DFT results

## KGaSb4 (Pnma)
AMSET without the carriers' screening of phonons (r²SCAN's bands fitted to HSE06's, with spin-orbit coupling) results
p-type carrier mobility at 600 K computed with AMSET: 80 cm²/Vs
p-type PF_max (AMSET, 600 K): 9.4 μW/(cm K²)
p-type Seebeck coefficient S (10¹⁹ cm⁻³, 600 K, AMSET): 289 uV/K
figure of merit zT at 600 K and optimal hole doping, using an assumed value of κ_l: 0.45
second-best-axis μ_p at 600 K computed with AMSET: 64 cm²/Vs
polar optical phonon scattering rate of holes in the pure crystal at 600 K: 40.8 per ps